According to DFT-r2SCAN, the rhodium zinc silicide Rh₄ZnSi₂ (C2/m) has a net spin moment of 0.00 μ_B/atom.

According to r2SCAN+rVV10, from the Fermi surface, the strontium gallium silicide Sr₄GaSi₃ (Pmm2) has a mean intraband plasma frequency of 2.20 eV.

At the Boltzmann equation in r2SCAN, with Al's mass set to 114.8 level, Al₂Si₂O₇ (P2₁/c) (temperature: 300, mass of: Al, mass: 114.8) shows a relative coherence contribution to the lattice thermal conductivity at 300 K (BTE, r2SCAN, one element's mass changed) of 1.82 %, a r2SCAN BTE 4ph share of heat-carrying phonon scattering at T = 300 K with mass substitution on one element of 4.9 %, a phonon MFP at 50% κL accumulation at 300 K from the r2SCAN BTE with the atomic mass of one element modified of 135.3 nm, a lattice thermal conductivity along the a axis at 300 K from the Boltzmann transport equation in r2SCAN with the atomic mass of one element changed of 15.14 W/(m K), a κL along b at 300 K (r2SCAN, phonon BTE, modified mass for one element) of 14.50 W/(m K) and a κph ∥ c (300 K, phonon BTE, DFT-r2SCAN, modified mass for one element) of 14.17 W/(m K).

At the the Boltzmann equation for a metal (r2SCAN, scaled by Ziman's formula, with PBEsol's spin-orbit correction) level, the hafnium zirconium carbide Hf₂ZrC₂ (R3̄m) shows a phonon contribution to the resistivity at 77 K from Ziman's formula with the r2SCAN functional and any spin-orbit coupling (SOC) correction of 3.93 micro-ohm cm.